Computed values

Formula; Symmetry; Case; Method; Remark; Result
B diffusing outward at the Cu(100) surface; -; 1.7 B/nm², most stable site at 2.15–4.3 Å depth → most stable site at depth ≤ 2.15 Å; rev-vdW-DF2 + harmonic transition-state theory; "not checked against measurements; a whole plane shifted sideways, so it may depend on the slab's size"; "base-10 logarithm of the rate constant in s⁻¹ at 200 °C 6.9; base-10 logarithm of the rate constant in s⁻¹ at 300 °C 8.0; base-10 logarithm of the rate constant in s⁻¹ at 400 °C 8.8"
SnGeSSe monolayer of the SnS structure type whose top side carries Ge and Se and whose bottom side carries Sn and S; -; uniform P reversal with clamped lattice, s the all-atom path length; r²SCAN+rVV10; not checked against measurements; "polar displacement of the metal atoms along the armchair direction at s = 0.17 Å 0.42 angstrom; polar displacement of the metal atoms along the armchair direction at s = 0.41 Å 0.26 angstrom; polar displacement of the metal atoms along the armchair direction at s = 0.63 Å 0.11 angstrom; polar displacement of the metal atoms along the armchair direction at s = 0.81 Å 0.05 angstrom; polar displacement of the metal atoms along the armchair direction at s = 1.01 Å -0.04 angstrom; polar displacement of the metal atoms along the armchair direction at s = 1.21 Å -0.16 angstrom"
initially clean Nb(110) after adsorption of 4.3 N atoms per nm²; -; reaction 1/2 N2(g) → N(surface), surface unit cell of 0.92 nm²; RPBE//r²SCAN+rVV10; r2SCAN+rVV10 missed its lab check; "coverage-averaged reaction energy, 0 → this coverage -2.21 eV; mean reaction energy between 3.3 nm⁻² and this coverage -2.08 eV"
Rh at a Σ = 11 (332)[1-10] symmetric tilt GB in body-centred cubic Mo; -; optimal segregation site, A = 0.93 nm² per solute atom; r2SCAN; -; "minimum Rh-Mo distance from the solute 2.54 angstrom; Bader charge of the Rh solute -1.07 e; Rh solute Voronoi volume 15.4 Å³"
wurtzite AlN; P63mc; W on Al's site, net spin 1 μB at charge +2 and 2 μB at charge +1; HSE06; -; "ΔQ (+2/+1) 1.68 amu^½ Å; maximum displacement of any atom between the q = +2 and q = +1 geometries 0.10 angstrom"
a-Ga-Zn-O (cation ratio Ga:Zn = 1:2); -; "O atom (bonded to 1 Ga and 3 Zn; 3.19 Å from the defect) at an O vacancy (charge 0; the missing O was bonded to 4 Zn; nearest metals Zn at 1.7 Å, Zn at 1.8 Å, Zn at 2.0 Å, Zn at 3.1 Å and Zn at 3.3 Å)"; r2SCAN; "not checked against measurements; a learned potential made the glass; with the core hole its sign may differ"; "initial-state oxygen 1s core-electron binding energy minus its mean value in the film without defects 0.23 eV; initial-state O 1s core-level shift (CLS) from the same atom's binding energy in the pristine structure -0.19 eV"
interstitial oxygen near the interface between amorphous Al2O3 and the underlying amorphous InGaZnO4; -; 1.5 Å into the amorphous InGaZnO4 from interface 2, bonded to 1 In + 2 O at charge +2, bonded to 1 Al + 1 Ga + 1 In + 1 Zn at charge -2; HISS; "one site in one model; shallow levels aren't counted; includes a wider rearrangement of the stack; its depth differs with its charge"; "energetically favored charge state with the Fermi level at the top of the valence band of amorphous InGaZnO4 2 e; defect charge state with the Fermi level at the conduction band edge of amorphous InGaZnO4 -2 e"
third transition state in the aqueous cleavage of the Ge-Ge bond of GeH(OH)2-GeH3 (a cluster model of germanium) by HF2⁻ with NH4⁺; -; "3 further explicit waters, etchant at 1 mol/L, its parts already together, associative path; at this point: H transfer"; B3LYP-D4/C-PCM; -; "Ge–Ge(leaving group) distance 7.204 angstrom; imaginary frequency (absolute value) 982 cm⁻¹"
gaseous MoO(OH); -; name: hydroxooxomolybdenum; G0W0@ωB97X-D3(BJ)//ωB97X-D3(BJ); not checked against measurements; "E_B of occupied level 7 (numbered from the HOMO, degenerate levels grouped) 13.2 eV; E_B of occupied level 8 (numbered from the HOMO, degenerate levels grouped) 13.5 eV; E_B of occupied level 9 (numbered from the HOMO, degenerate levels grouped) 17.5 eV; E_B of occupied level 10 (numbered from the HOMO, degenerate levels grouped) 27.6 eV; E_B of occupied level 11 (numbered from the HOMO, degenerate levels grouped) 30.6 eV"
Ru(Me-amd)2(CO)2 adsorbed on Ru(10-15) precovered with 5.9 Si per nm²; -; 1.69 nm² cell, Me-amd: N,N'-dimethylacetamidinate; optB88-vdW//rev-vdW-DF2; "the same calculation in rev-vdW-DF2 missed its lab check on clean surfaces; an adsorbed state may be short-lived"; E_ads (negative if bound) -2.69 eV
orthorhombic Mo2C; #60; Au impurity, chemical potentials bounded by the elemental phases or spontaneous vacancy formation, competing compounds not considered; PBEsol on r²SCAN geometries; the same calculation in r2SCAN missed its lab check; "Q (V_Mo mechanism, equilibrium, Mo-rich, from the most stable site) 5.40 eV; activation energy for Mo-vacancy-mediated diffusion at equilibrium under C-rich conditions, referenced to the most stable site 5.10 eV"
Pt3 adsorbed on single-layer 1T-PtSe2; -; -; r²SCAN+rVV10; "this method missed its lab check; reactions weren't searched for, so a lower one may exist"; energy of the surface-bond-breaking configuration relative to the lowest-energy intact configuration -0.07 eV
clean (100) surface of MgO; -; "surface Mg atom (bonded to 5 O; 2.2 Å below the adsorbate-free surface's top heavy atom) beside reacted NF3 (split into FN (on Mg and O) and 2 × F (on Mg)), surface coverage 0.71 nm⁻²"; r²SCAN+rVV10; other products may be lower; "shortest Mg–O bond length 2.00 angstrom; max. Mg-O bond distance 2.07 angstrom"
gas-phase ligand exchange PtH(CH3)2Cp + AlH3 → PtH2(CH3)Cp + AlH2(CH3); -; -; transition-state theory with Eckart tunneling on ωB97M-V//ωB97X-D3(BJ); not checked against measurements; "decadic logarithm of the reaction rate constant in cm³ per molecule per second at 100 °C in the high-pressure limit -19.3; decadic logarithm of the reaction rate constant in cm³ per molecule per second at 200 °C in the high-pressure limit -18.2; decadic logarithm of the reaction rate constant in cm³ per molecule per second at 300 °C in the high-pressure limit -17.5; decadic logarithm of the reaction rate constant in cm³ per molecule per second at 400 °C in the high-pressure limit -16.9"
hexagonal NbSi2; #180; Au diffusion by exchange with a vacancy, substituting for Si, as a complex with a vacant Si site; r2SCAN; -; "Bader charge on Au at the saddle point -1.06 e; Au magnetic moment at the saddle point 0 Bohr magnetons; saddle-point relaxation volume 7.6 Å³; minimum Au-Si distance at the transition state 2.57 angstrom; minimum Au-Nb distance at the transition state 2.71 angstrom"
adsorbed CCHCC on the silicon-terminated (210) surface of HfSi (indexed with b < c < a); -; -; r²SCAN+rVV10//rev-vdW-DF2; the same calculation in rev-vdW-DF2 missed its lab check; formation energy relative to CH4(g) and H2(g) 6.60 eV
P42/nmc-phase HfO2 whose cation sites are 6.25% Lu and whose O sites are 1.56% vacant, the vacancies compensating the dopant; -; on a (111) polar-phase template at +2% epitaxial strain, in its own energetically favored orientation, one Hf30Lu2O63 quasirandom configuration; r²SCAN+rVV10; the tetragonal cell is distorted, and is tetragonal only on average; "average dynamical charge of Lu, Born (transverse) 3.89 e; average dynamical charge of Hf, Born (transverse) 5.17 e; average dynamical charge of O, Born (transverse) -2.58 e"
theta-Al2O3; -; N–Mg complex (N_O–Mg_Al), defect charge +1, electron spin 1/2, O site with 3 O–Al bonds averaging 1.83 Å and Al site with 6 Al–O bonds averaging 1.93 Å, symmetry approx. C1; r²SCAN on HSE06 geometries; -; "spin population summed over all Al atoms 0.00 electrons; spin population summed over all Mg atoms 0.01 electrons; spin population summed over all N atoms 0.71 electrons; spin population summed over all O atoms 0.28 electrons"
diamond cubic Si; Fd-3m; S on Si's site next to Sb on Si's site, charge 0, spin 1/2, about C3v symmetry, nucleus: Si with 4 Si at 2.35 to 2.37 Å, 3.75 Å from the atom with the most spin, mean of 6 alike; DD-PBE0 on HSE06 geometries; the cell is far too small for this state; site spin magnetisation (Voronoi-cell integration) 0.013 electrons
a-In-Ga-O (cation ratio In:Ga = 1:2); -; "Ga atom (bonded to 4 O; 2.94 Å from the defect) at interstitial H (charge -1; as H on metal; nearest metals Ga at 1.7 Å, In at 1.9 Å, In at 2.4 Å, Ga at 2.9 Å and Ga at 3.4 Å)"; HSE06 on r²SCAN geometries; "such values missed their lab check; a learned potential made the glass; usually not the lowest form at this charge; the sign means little, as η is near 1"; ⁷¹Ga quadrupolar coupling constant C_Q 10.2 MHz
rock-salt MgO with 1 Cd for Mg in 16 formula units; -; stress-free, space group Im-3m; r²SCAN+rVV10; not checked against measurements; "O-projected weight of the valence band edge 0.82; Cd-projected weight of the valence band edge 0.16; fractional contribution of oxygen to the conduction band edge 0.49; fractional contribution of magnesium to the conduction band edge 0.33; fractional contribution of cadmium to the conduction band edge 0.18"
reaction of adsorbed Ni(CH2CHCH2) with adsorbed H to give adsorbed Ni and adsorbed CH3CHCH2 on the Al-terminated (100) surface of NiAl; -; -; harmonic transition-state theory on r²SCAN+rVV10//rev-vdW-DF2; "the same calculation in rev-vdW-DF2 missed its lab check on barriers; a lower minimum lies just before the saddle"; "log10 of the site-normalized forward rate constant in s⁻¹ at unit coverages, 200 °C -3.5; log10 of the site-normalized forward rate constant in s⁻¹ at unit coverages, 300 °C -0.6; log10 of the site-normalized forward rate constant in s⁻¹ at unit coverages, 400 °C 1.4"
(101)-oriented SiO2 in the alpha-cristobalite phase with 4.9 surface Cl atoms per nm²; -; etch step (*O)3SiCl + HF(g) + HF(g) → (*O)2SiClF + *OH + HF(g) (HF breaking the Si-O back bond, with a second HF as the proton's relay), 1.63 nm² supercell; r²SCAN+rVV10; -; "zero-point contribution to the activation barrier measured from the adsorbed reactant 0.02 eV; zero-point energy difference, transition state minus isolated reactants 0.17 eV; ZPE contribution to E_coads of both molecules before reaction 0.15 eV; zero-point vibrational energy (ZPVE) correction to the reaction energy, with reactants and products at infinite separation 0.11 eV"
Ga2O3 in the amorphous phase; -; "O atom (bonded to 3 Ga; 3.40 Å from the defect) at an O vacancy (charge +2; the missing O was bonded to 3 Ga; nearest metals Ga at 1.6 Å, Ga at 2.0 Å, Ga at 2.1 Å, Ga at 3.6 Å and Ga at 3.6 Å)"; HSE06 on r²SCAN geometries; "such values missed their lab check; a learned potential made the glass; includes a lasting rearrangement of the glass"; ¹⁷O NMR quadrupolar coupling parameter C_Q 4.77 MHz